Computed values

compound	case	functional	remark	transition-state energy (relative to the free gas and the empty glass) [eV]	activation barrier (from the molecule's lowest state beside the bond) [eV]
amorphous GeSe	reaction Ge-Ge + H2 → Ge-H + H-Ge of one molecule with one Ge-Ge bond, at one 2.52 Å bond picked as typical, with the attacked Ge bonded to 4 Ge, and the leaving Ge to 2 Se and 2 Ge at angles of 85°, 114° and 120° to the bond	r2SCAN on r2SCAN+rVV10 geometries	barely checked against measurements; a learned potential made the glass; other bonds change too; probably about 0.2 eV too low, to judge by coupled cluster on molecules; the highest of 3 saddles	1.48	1.23